Relaxed structures from a DFT study of the reaction SiH3(NiPr2) → SiH3* + NiPr2* (dissociative adsorption) on bare Al(111)

They can include metastable forms and reference structures, such as a clean host or a free molecule. Learned potentials proposed many of the starting structures, and made any amorphous part.

A slab (Al64C6H17NSi), relaxed in r2SCAN+rVV10 with the first 32 atoms held:
89
Lattice="11.281 0 0 -5.6405 9.7696 0 0 0 27.5" pbc="T T F"
Al 0 1.628 6
Al 2.82 1.628 6
Al 5.641 1.628 6
Al 8.461 1.628 6
Al -1.41 4.071 6
Al 1.41 4.071 6
Al 4.23 4.071 6
Al 7.051 4.071 6
Al -2.82 6.513 6
Al 0 6.513 6
Al 2.82 6.513 6
Al 5.641 6.513 6
Al -4.23 8.956 6
Al -1.41 8.956 6
Al 1.41 8.956 6
Al 4.23 8.956 6
Al 1.41 0.814 8.303
Al 4.23 0.814 8.303
Al 7.051 0.814 8.303
Al 9.871 0.814 8.303
Al 0 3.257 8.303
Al 2.82 3.257 8.303
Al 5.64 3.257 8.303
Al 8.461 3.257 8.303
Al -1.41 5.699 8.303
Al 1.41 5.699 8.303
Al 4.23 5.699 8.303
Al 7.051 5.699 8.303
Al -2.82 8.141 8.303
Al 0 8.141 8.303
Al 2.82 8.141 8.303
Al 5.641 8.141 8.303
Al 5.639 0 10.578
Al -1.404 2.447 10.585
Al 1.407 2.446 10.589
Al 4.23 2.441 10.575
Al 7.047 2.44 10.569
Al -2.814 4.888 10.585
Al 0.001 4.885 10.596
Al 2.814 4.886 10.591
Al 5.638 4.892 10.582
Al -4.231 7.329 10.591
Al -1.408 7.322 10.59
Al 1.409 7.321 10.59
Al 4.232 7.328 10.592
Al -5.639 9.768 10.591
Al -2.824 9.766 10.588
Al 2.825 9.765 10.581
Al 0.001 1.627 12.907
Al 2.813 1.625 12.888
Al 5.641 1.63 12.913
Al 8.466 1.63 12.871
Al -1.409 4.071 12.908
Al 1.408 4.071 12.918
Al 4.227 4.078 12.888
Al 7.05 4.076 12.87
Al -2.819 6.512 12.91
Al 0.001 6.511 12.917
Al 2.822 6.515 12.912
Al 5.641 6.517 12.913
Al -4.231 8.953 12.918
Al -1.412 8.951 12.897
Al 1.417 8.953 12.885
Al 4.235 8.957 12.913
H 5.728 1.712 14.955
H 7.189 4.312 15.933
H 8.641 2.036 16.108
H 7.979 0.403 16.261
Si 5.311 1.469 16.404
H 3.931 2.002 16.503
H -0.281 9.766 16.566
C 8.462 1.219 16.811
C 7.178 4.55 17
H 6.957 5.615 17.105
H 9.428 0.847 17.159
H 5.156 3.951 17.294
H 8.182 4.379 17.396
N 6.317 2.262 17.531
C 6.132 3.711 17.732
C 7.595 1.68 17.981
H 8.136 2.478 18.498
H 1.19 9.492 18.515
C 7.363 0.554 18.983
C 6.063 4.062 19.216
H 5.851 5.125 19.343
H 8.314 0.172 19.359
H 5.279 3.488 19.71
H 7.01 3.855 19.719
H 6.768 0.906 19.826

A slab (Al64C6H17NSi), relaxed in r2SCAN+rVV10 with the first 32 atoms held:
89
Lattice="11.281 0 0 -5.6405 9.7696 0 0 0 27.5" pbc="T T F"
Al 0 1.628 6
Al 2.82 1.628 6
Al 5.641 1.628 6
Al 8.461 1.628 6
Al -1.41 4.071 6
Al 1.41 4.071 6
Al 4.23 4.071 6
Al 7.051 4.071 6
Al -2.82 6.513 6
Al 0 6.513 6
Al 2.82 6.513 6
Al 5.641 6.513 6
Al -4.23 8.956 6
Al -1.41 8.956 6
Al 1.41 8.956 6
Al 4.23 8.956 6
Al 1.41 0.814 8.303
Al 4.23 0.814 8.303
Al 7.051 0.814 8.303
Al 9.871 0.814 8.303
Al 0 3.257 8.303
Al 2.82 3.257 8.303
Al 5.64 3.257 8.303
Al 8.461 3.257 8.303
Al -1.41 5.699 8.303
Al 1.41 5.699 8.303
Al 4.23 5.699 8.303
Al 7.051 5.699 8.303
Al -2.82 8.141 8.303
Al 0 8.141 8.303
Al 2.82 8.141 8.303
Al 5.641 8.141 8.303
Al 8.458 -0.001 10.589
Al 1.41 2.446 10.577
Al 4.234 2.444 10.576
Al 7.052 2.444 10.59
Al 9.867 2.444 10.581
Al -2.82 4.885 10.591
Al -0.001 4.887 10.592
Al 2.818 4.889 10.582
Al 5.644 4.887 10.586
Al -1.408 7.323 10.588
Al 1.409 7.326 10.593
Al 4.229 7.325 10.59
Al 7.051 7.322 10.584
Al -2.818 9.768 10.574
Al 0.004 9.768 10.582
Al 5.637 9.767 10.571
Al -0.002 1.627 12.877
Al 2.819 1.627 12.884
Al 5.641 1.63 12.892
Al 8.459 1.626 12.906
Al -1.411 4.069 12.909
Al 1.409 4.07 12.902
Al 4.233 4.074 12.879
Al 7.052 4.071 12.91
Al -2.819 6.513 12.91
Al -0.001 6.512 12.917
Al 2.818 6.511 12.911
Al 5.641 6.512 12.907
Al -4.229 8.953 12.879
Al -1.409 8.954 12.886
Al 1.407 8.954 12.912
Al 4.227 8.951 12.898
H 0.042 1.47 15.694
H 3.627 3.279 15.704
H -4.454 9.099 15.921
H 4.654 0.965 16.035
H -1.852 9.197 16.119
Si 0.805 0.589 16.621
H 1.311 3.238 16.587
C 4.298 0.19 16.717
C 3.399 3.607 16.721
H 3.259 4.689 16.707
N 2.205 1.455 17.104
C 2.137 2.919 17.234
H -0.477 9.492 17.194
H 4.267 3.395 17.35
H 11.148 0.192 17.715
C 3.342 0.777 17.752
H -3.281 8.666 18.233
H 3.885 1.536 18.322
C 1.81 3.361 18.661
H 1.714 4.447 18.719
C -2.754 9.478 18.743
H 0.874 2.913 19
H -1.894 9.035 19.25
H 2.6 3.062 19.355
H 2.218 0.13 19.495

A slab (Al64C6H17NSi), relaxed in r2SCAN+rVV10 with the first 32 atoms held:
89
Lattice="11.281 0 0 -5.6405 9.7696 0 0 0 27.5" pbc="T T F"
Al 0 1.628 6
Al 2.82 1.628 6
Al 5.641 1.628 6
Al 8.461 1.628 6
Al -1.41 4.071 6
Al 1.41 4.071 6
Al 4.23 4.071 6
Al 7.051 4.071 6
Al -2.82 6.513 6
Al 0 6.513 6
Al 2.82 6.513 6
Al 5.641 6.513 6
Al -4.23 8.956 6
Al -1.41 8.956 6
Al 1.41 8.956 6
Al 4.23 8.956 6
Al 1.41 0.814 8.303
Al 4.23 0.814 8.303
Al 7.051 0.814 8.303
Al 9.871 0.814 8.303
Al 0 3.257 8.303
Al 2.82 3.257 8.303
Al 5.64 3.257 8.303
Al 8.461 3.257 8.303
Al -1.41 5.699 8.303
Al 1.41 5.699 8.303
Al 4.23 5.699 8.303
Al 7.051 5.699 8.303
Al -2.82 8.141 8.303
Al 0 8.141 8.303
Al 2.82 8.141 8.303
Al 5.641 8.141 8.303
Al 8.459 0.001 10.591
Al 1.406 2.442 10.57
Al 4.236 2.441 10.573
Al 7.054 2.442 10.59
Al 9.866 2.44 10.588
Al -2.822 4.887 10.593
Al -0.003 4.886 10.578
Al 2.819 4.886 10.566
Al 5.647 4.888 10.583
Al -4.229 7.328 10.595
Al -1.414 7.327 10.591
Al 1.407 7.333 10.585
Al 4.235 7.331 10.585
Al -2.822 9.762 10.582
Al 0.002 9.768 10.586
Al 5.639 9.765 10.591
Al -0.004 1.624 12.897
Al 2.822 1.627 12.866
Al 5.644 1.631 12.896
Al 8.459 1.626 12.917
Al -1.412 4.068 12.9
Al 1.411 4.068 12.89
Al 4.235 4.073 12.872
Al 7.053 4.071 12.911
Al -2.821 6.515 12.915
Al -0.001 6.515 12.898
Al 2.819 6.517 12.876
Al 5.641 6.515 12.904
Al -4.232 8.955 12.913
Al -1.409 8.955 12.901
Al 1.407 8.958 12.914
Al 4.227 8.954 12.912
H 1.381 4.151 15.219
H 4.053 3.991 15.527
H 4.249 1.453 15.876
H 2.596 0.872 16.103
H 2.618 5.933 16.217
H 4.324 6.339 16.166
C 3.539 1.079 16.619
C 3.974 4.254 16.605
H 0.52 2.447 16.673
Si 1.322 3.692 16.655
H 6.041 4.769 16.71
C 3.584 5.726 16.686
H 3.926 0.133 17.005
H 5.763 3.066 17.039
N 2.928 3.423 17.239
C 5.362 4.068 17.199
H 0.583 4.752 17.389
C 3.328 2.094 17.739
H 3.53 6.044 17.731
H 4.28 2.235 18.254
H 5.363 4.282 18.271
H 1.389 1.299 18.351
C 2.35 1.574 18.787
H 2.761 0.68 19.259
H 2.179 2.324 19.561

A slab (Al64C6H17NSi), relaxed in r2SCAN+rVV10 with the first 32 atoms held:
89
Lattice="11.281 0 0 -5.6405 9.7696 0 0 0 27.5" pbc="T T F"
Al 0 1.628 6
Al 2.82 1.628 6
Al 5.64 1.628 6
Al 8.461 1.628 6
Al -1.41 4.071 6
Al 1.41 4.071 6
Al 4.23 4.071 6
Al 7.051 4.071 6
Al -2.82 6.513 6
Al 0 6.513 6
Al 2.82 6.513 6
Al 5.64 6.513 6
Al -4.23 8.956 6
Al -1.41 8.956 6
Al 1.41 8.956 6
Al 4.23 8.956 6
Al 1.41 0.814 8.303
Al 4.23 0.814 8.303
Al 7.051 0.814 8.303
Al 9.871 0.814 8.303
Al 0 3.257 8.303
Al 2.82 3.257 8.303
Al 5.64 3.257 8.303
Al 8.461 3.257 8.303
Al -1.41 5.699 8.303
Al 1.41 5.699 8.303
Al 4.23 5.699 8.303
Al 7.051 5.699 8.303
Al -2.82 8.141 8.303
Al 0 8.141 8.303
Al 2.82 8.141 8.303
Al 5.64 8.141 8.303
Al 5.646 -0.001 10.583
Al 8.462 0.001 10.593
Al 1.408 2.441 10.575
Al 4.234 2.441 10.577
Al 7.054 2.442 10.592
Al 9.866 2.443 10.588
Al -2.82 4.885 10.592
Al -0.005 4.887 10.583
Al 2.82 4.889 10.571
Al 5.644 4.887 10.582
Al -4.229 7.325 10.589
Al -1.409 7.324 10.586
Al 1.409 7.33 10.589
Al 4.231 7.329 10.59
Al -2.819 9.768 10.577
Al 5.637 9.767 10.582
Al -0.002 1.629 12.888
Al 2.817 1.63 12.887
Al 5.642 1.627 12.902
Al 8.462 1.629 12.917
Al -1.411 4.071 12.909
Al 1.404 4.071 12.878
Al 4.23 4.068 12.877
Al 7.05 4.071 12.909
Al -2.821 6.514 12.909
Al -0.001 6.515 12.906
Al 2.819 6.514 12.895
Al 5.638 6.512 12.907
Al -4.233 8.955 12.891
Al -1.406 8.955 12.879
Al 1.412 8.956 12.912
Al 4.23 8.956 12.911
H 4.123 3.97 15.607
H -2.387 9.752 15.654
H 1.743 4.4 15.909
H 0.854 0.643 16.041
H 0.191 2.277 16.157
H 4.729 1.841 16.406
Si 2.985 3.904 16.566
H -0.968 9.196 16.552
C -1.907 9.748 16.635
C 0.5 1.404 16.74
N 2.807 2.258 17.021
C 4.004 1.405 17.105
H -0.381 1.016 17.259
H -2.551 9.201 17.327
C 1.6 1.788 17.726
H 3.292 4.864 17.67
H 1.884 0.891 18.284
H 0.757 3.724 18.252
H 5.54 0.81 18.522
C 4.632 1.416 18.5
C 1.09 2.806 18.744
H 4.89 2.434 18.8
H 3.941 1.008 19.242
H 0.235 2.405 19.291
H 1.87 3.068 19.462

A slab (Al64C6H17NSi), relaxed in r2SCAN+rVV10 with the first 32 atoms held:
89
Lattice="11.281 0 0 -5.6405 9.7696 0 0 0 27.5" pbc="T T F"
Al 0 1.628 6
Al 2.82 1.628 6
Al 5.641 1.628 6
Al 8.461 1.628 6
Al -1.41 4.071 6
Al 1.41 4.071 6
Al 4.23 4.071 6
Al 7.051 4.071 6
Al -2.82 6.513 6
Al 0 6.513 6
Al 2.82 6.513 6
Al 5.641 6.513 6
Al -4.23 8.956 6
Al -1.41 8.956 6
Al 1.41 8.956 6
Al 4.23 8.956 6
Al 1.41 0.814 8.303
Al 4.23 0.814 8.303
Al 7.051 0.814 8.303
Al 9.871 0.814 8.303
Al 0 3.257 8.303
Al 2.82 3.257 8.303
Al 5.64 3.257 8.303
Al 8.461 3.257 8.303
Al -1.41 5.699 8.303
Al 1.41 5.699 8.303
Al 4.23 5.699 8.303
Al 7.051 5.699 8.303
Al -2.82 8.141 8.303
Al 0 8.141 8.303
Al 2.82 8.141 8.303
Al 5.641 8.141 8.303
Al 5.637 0.01 10.584
Al 8.461 0.011 10.582
Al 4.24 2.442 10.583
Al 7.05 2.446 10.589
Al 9.861 2.438 10.589
Al 1.406 2.461 10.577
Al 0.024 4.86 10.576
Al 2.793 4.859 10.583
Al 5.645 4.883 10.581
Al 8.457 4.88 10.576
Al -1.417 7.332 10.556
Al 1.412 7.335 10.553
Al 4.241 7.333 10.555
Al -4.229 7.352 10.603
Al -5.623 9.76 10.608
Al -2.839 9.759 10.603
Al -2.802 6.511 12.849
Al 0.023 6.504 12.814
Al 2.815 6.509 12.812
Al 5.643 1.64 12.908
Al 8.45 1.636 12.91
Al 0.004 1.672 12.871
Al 2.806 1.678 12.851
Al -1.392 4.075 12.876
Al 4.212 4.076 12.881
Al 7.053 4.075 12.902
Al 5.633 6.508 12.858
Al -1.393 8.963 12.875
Al 1.408 8.971 12.874
Al 4.209 8.958 12.869
Al -4.231 8.966 13.098
Al 1.413 4.158 13.676
H 1.865 2.096 15.343
H 2.152 6.918 15.379
N 1.505 4.129 15.504
H -0.321 6.294 15.502
Si -4.236 8.627 15.57
H -4.072 7.188 15.942
C 1.785 2.839 16.153
H 3.934 3.104 16.199
H 5.778 9.076 16.22
H 3.353 5.962 16.265
C 2.335 6.354 16.3
H -3.122 9.353 16.257
C -0.11 5.784 16.448
H -0.288 2.298 16.479
C 1.314 5.229 16.461
H -0.844 4.985 16.565
C 3.128 2.824 16.882
C 0.641 2.369 17.051
H 2.26 7.065 17.127
H -0.252 6.515 17.248
H 3.336 1.825 17.272
H 0.864 1.386 17.468
H 1.476 4.814 17.461
H 3.14 3.52 17.725
H 0.476 3.052 17.887

A slab (Al64C6H17NSi), relaxed in r2SCAN+rVV10 with the first 32 atoms held:
89
Lattice="11.281 0 0 -5.6405 9.7696 0 0 0 27.5" pbc="T T F"
Al 0 1.628 6
Al 2.82 1.628 6
Al 5.641 1.628 6
Al 8.461 1.628 6
Al -1.41 4.071 6
Al 1.41 4.071 6
Al 4.23 4.071 6
Al 7.051 4.071 6
Al -2.82 6.513 6
Al 0 6.513 6
Al 2.82 6.513 6
Al 5.641 6.513 6
Al -4.23 8.956 6
Al -1.41 8.956 6
Al 1.41 8.956 6
Al 4.23 8.956 6
Al 1.41 0.814 8.303
Al 4.23 0.814 8.303
Al 7.051 0.814 8.303
Al 9.871 0.814 8.303
Al 0 3.257 8.303
Al 2.82 3.257 8.303
Al 5.64 3.257 8.303
Al 8.461 3.257 8.303
Al -1.41 5.699 8.303
Al 1.41 5.699 8.303
Al 4.23 5.699 8.303
Al 7.051 5.699 8.303
Al -2.82 8.141 8.303
Al 0 8.141 8.303
Al 2.82 8.141 8.303
Al 5.641 8.141 8.303
Al 5.643 0.006 10.586
Al 8.462 0.006 10.589
Al 4.236 2.434 10.58
Al 7.051 2.445 10.588
Al 9.864 2.432 10.571
Al 1.41 2.463 10.59
Al 0.032 4.867 10.57
Al 2.792 4.869 10.574
Al 5.645 4.883 10.572
Al 8.452 4.885 10.566
Al -1.413 7.331 10.563
Al 1.412 7.338 10.567
Al 4.234 7.333 10.564
Al -4.232 7.353 10.603
Al -5.62 9.757 10.611
Al -2.839 9.753 10.604
Al -1.387 4.068 12.816
Al 4.197 4.065 12.849
Al 0.023 6.497 12.837
Al 2.811 6.506 12.84
Al 2.817 1.641 12.862
Al 5.649 1.629 12.901
Al 8.459 1.633 12.904
Al 0.007 1.657 12.871
Al 7.05 4.068 12.899
Al -2.803 6.499 12.856
Al 5.632 6.498 12.851
Al -1.385 8.946 12.871
Al 1.413 8.964 12.898
Al 4.217 8.954 12.881
Al -4.228 8.944 13.115
Al 1.43 4.062 13.65
H -0.839 4.288 15.123
N 1.194 4.134 15.469
H 3.82 5.195 15.528
H 3.556 2.621 15.62
Si -4.187 8.735 15.6
C -0.166 4.268 16.001
H 6.828 7.333 16.048
H -0.137 6.434 16.081
H -0.509 2.146 16.245
H -2.87 9.118 16.195
H -5.214 9.586 16.275
C 3.204 5.261 16.432
H 2.67 6.213 16.405
C 2.971 2.755 16.536
C 2.229 4.089 16.515
H 2.269 1.923 16.613
C -0.402 5.593 16.727
C -0.607 3.063 16.83
H -1.453 5.693 17.008
H -1.651 3.172 17.134
H 3.884 5.264 17.288
H 3.665 2.706 17.379
H 1.717 4.179 17.479
H 0.195 5.666 17.639
H -0.007 2.951 17.736

A slab (Al64C6H17NSi), relaxed in r2SCAN+rVV10 with the first 32 atoms held:
89
Lattice="11.281 0 0 -5.6405 9.7696 0 0 0 27.5" pbc="T T F"
Al 0 1.628 6
Al 2.82 1.628 6
Al 5.64 1.628 6
Al 8.461 1.628 6
Al -1.41 4.071 6
Al 1.41 4.071 6
Al 4.23 4.071 6
Al 7.051 4.071 6
Al -2.82 6.513 6
Al 0 6.513 6
Al 2.82 6.513 6
Al 5.64 6.513 6
Al -4.23 8.956 6
Al -1.41 8.956 6
Al 1.41 8.956 6
Al 4.23 8.956 6
Al 1.41 0.814 8.303
Al 4.23 0.814 8.303
Al 7.051 0.814 8.303
Al 9.871 0.814 8.303
Al 0 3.257 8.303
Al 2.82 3.257 8.303
Al 5.64 3.257 8.303
Al 8.461 3.257 8.303
Al -1.41 5.699 8.303
Al 1.41 5.699 8.303
Al 4.23 5.699 8.303
Al 7.051 5.699 8.303
Al -2.82 8.141 8.303
Al 0 8.141 8.303
Al 2.82 8.141 8.303
Al 5.64 8.141 8.303
Al 2.819 0.03 10.586
Al 5.644 -0.001 10.565
Al 8.458 0.001 10.584
Al -1.412 2.444 10.569
Al 1.435 2.426 10.563
Al 4.203 2.429 10.59
Al 7.052 2.446 10.573
Al -0.004 4.885 10.571
Al 2.828 4.891 10.563
Al 5.643 4.91 10.611
Al 8.457 4.887 10.572
Al -1.414 7.325 10.574
Al 1.406 7.33 10.581
Al 4.253 7.314 10.61
Al 7.031 7.315 10.613
Al 5.638 9.758 10.566
Al 0.04 1.625 12.833
Al 5.635 1.63 12.839
Al 1.431 4.037 12.834
Al -1.413 8.969 12.834
Al 8.472 1.628 12.888
Al 4.219 4.047 12.863
Al -1.399 4.067 12.873
Al 7.073 4.059 12.872
Al -2.802 6.505 12.88
Al 0.002 6.507 12.89
Al 2.803 6.51 12.868
Al -4.209 8.988 12.868
Al 1.411 8.957 12.889
Al 4.228 8.967 12.88
Al 5.646 6.515 13.118
Al 2.836 1.634 13.665
H 4.704 0.385 15.206
N 3.011 1.539 15.489
H 0.23 2.118 15.499
H 1.851 4.109 15.581
Si 5.537 6.488 15.608
C 4.125 0.769 16.061
H 4.204 6.923 16.128
H 5.78 5.127 16.178
H 6.545 7.391 16.242
H -2.604 8.673 16.206
H 5.458 2.466 16.269
H 0.621 0.631 16.38
C 0.697 1.72 16.407
C 2.154 2.165 16.507
C 2.261 3.69 16.507
H 3.301 4.011 16.585
C -1.982 9.309 16.84
C 5.096 1.63 16.871
H 5.954 1.034 17.189
H -1.125 8.725 17.181
H 0.118 2.095 17.254
H 1.696 4.122 17.337
H 2.514 1.826 17.484
H -2.568 9.582 17.721
H 4.627 2.037 17.769
